DFT results

Within r2SCAN+rVV10, R3m NiS(11-20) on Fm-3m LaMg3(110) is found to have an interfacial work of separation of 2.93 J/m2, a minimum interfacial distance of 2.39 Å and a Φ(NiS) − Φ(LaMg3) of 2.06 eV.
Within r2SCAN+rVV10, orthorhombic Si2N2O(010)/rhombohedral B(10-11) is found to have an interfacial work of separation of 4.29 J/m2, a minimum interfacial distance of 1.46 Å and a potential step due to the interface dipole of -0.960 eV.
P63/mmc RhTe(10-10) on Pmn21 TaIrTe4(001) was studied in r2SCAN+rVV10, where its interfacial work of separation equals 0.327 J/m2, its minimum interfacial distance equals 3.32 Å and its Φ(RhTe) − Φ(TaIrTe4) equals 0.219 eV.
Within r2SCAN+rVV10, I4/mmm MoSi2(110) on I-42d ZnSiAs2(110) (remark: this method failed a lab check: work of separation) is found to have an interfacial work of separation of 1.63 J/m2.
Within r2SCAN+rVV10, hexagonal V2AlC(0001)/hexagonal Hf2S(0001) is found to have an interfacial work of separation of 4.33 J/m2, a minimum interfacial distance of 2.61 Å and a Φ(V2AlC) − Φ(Hf2S) of 0.374 eV.
Within r2SCAN+rVV10, I4/m Ga2Te5(100) on I-42d AgGaSe2(101) is found to have an interfacial work of separation of 0.414 J/m2, a minimum interfacial distance of 2.74 Å and a potential step due to the interface dipole of -0.170 eV.
Within r2SCAN+rVV10, P63/mmc Cd(0001) on Im-3m Mo(111) is found to have an interfacial work of separation of 2.60 J/m2, a minimum interfacial distance of 2.78 Å and a Φ(Cd) − Φ(Mo) of -0.0431 eV.
Within r2SCAN+rVV10, cubic ScPt3(100)/cubic CdS(100), lattice match 2 (remark: this method failed a lab check: work of separation) is found to have an interfacial work of separation of 2.55 J/m2.